With PET-MAD-S 1.6 (machine-learned potential), we obtain for the (110) surface of HfTiGe2Si2 in F222 (4.4 Å film) a specific surface energy of 1.19 J/m^2.